Simulation summary

Task: estimate the r²SCAN+rVV10 result for AlN (wurtzite), In content 16.7% of cation sites ((0001) film, ε_xx = ε_yy = -3%, single SQS cell (Al40In8N48)).
Answer: mean BEC of Al perpendicular to c 2.55 e, Z*_33(Al), mean, with axis 3 along c 2.68 e, mean BEC of In perpendicular to c 2.62 e, Z*_33(In), mean, with axis 3 along c 2.81 e, mean BEC of N perpendicular to c -2.56 e and Z*_33(N), mean, with axis 3 along c -2.70 e

Q: What does r²SCAN+rVV10 give for polar orthorhombic (Pca21) HfO2 with Al on 12.5% of the cation sites and compensating vacancies on 3.12% of the O sites ((001) film at -2% biaxial strain, one quasi-random Hf28Al4O62 cell) (remark: a more distorted form of the stress-free polar phase is lower)?
A: The Z*(Al), mean is 3.30 e, the Z*(Hf), mean is 5.11 e and the Z*(O), mean is -2.52 e.